Ti6C2O (001) (space group P42/mnm, tetragonal), film 9.2 angstroms in thickness by DFT (PBEsol) → electronic density of states near the Fermi level (within about 0.2 eV) 0.847 states/eV per atom
Pd7CuAs2 (space group I4/mmm, tetragonal) by optB88-vdW → electronic density of states near the Fermi level (within about 0.2 eV) 0.467 states/eV per atom
Y5Ag (101) (space group P4/mmm, tetragonal), film 13.6 angstroms in thickness by DFT (PBEsol) → electronic density of states near the Fermi level (within about 0.2 eV) 1.509 states/eV per atom
PdAu3Sn6 (11-20) (space group P3m1, trigonal), film 9.0 angstroms in thickness by DFT (PBEsol) (remark: doubtful) → electronic density of states near the Fermi level (within about 0.2 eV) 0.344 states/eV per atom
Mg3PtPd (space group Cmcm), (010) surface, 15.9 Å film by HSE06 hybrid DFT → electronic density of states near the Fermi level (within about 0.2 eV) 0.297 states/eV per atom
IrCo2Cu2Al5 (space group C2/m), (010) surface, 6.0 Å film by r2SCAN meta-GGA → electronic density of states near the Fermi level (within about 0.2 eV) 0.512 states/eV per atom
NbVC (100) (space group Pnma, orthorhombic), film 15.7 angstroms in thickness by DFT (PBEsol) → electronic density of states near the Fermi level (within about 0.2 eV) 0.649 states/eV per atom
Pt2NiCu3 (space group I41/amd), (001) surface, 16.5 Å film by r2SCAN meta-GGA → electronic density of states near the Fermi level (within about 0.2 eV) 0.958 states/eV per atom
CaIrGaAl (11-20) (space group R3m, rhombohedral), film 17.1 angstroms in thickness by vdW-DF-cx → electronic density of states near the Fermi level (within about 0.2 eV) 0.535 states/eV per atom
Sc4CoCu3 (space group P4/mmm, tetragonal) by DFT (PBEsol) → electronic density of states near the Fermi level (within about 0.2 eV) 0.744 states/eV per atom, spin polarization near E_F -0.41 %, G_VRH 44.67 GPa, polycrystalline Young's modulus (Hill) 117.2 GPa, second-order elastic constant C11 155.0 GPa, second-order elastic constant C12 75.94 GPa
HfPd2Cu (space group Pmmn, orthorhombic) by OFR2 → electronic density of states near the Fermi level (within about 0.2 eV) 0.403 states/eV per atom
Hf6VAs2 (10-10) (space group P-62m, hexagonal), film 12.7 angstroms in thickness by r2SCAN+SOC → electronic density of states near the Fermi level (within about 0.2 eV) 0.826 states/eV per atom